When Ti2Fe3Sb2 in R3m, No. 160 is calculated with DFT (PBEsol), the calculated smallest direct gap is 0.737 eV.
When the (0 1 0) HfGeO4 surface in Cmmm, No. 65 (6.6 Å thick) is calculated with DFT (PBEsol), the calculated smallest direct gap is 2.083 eV.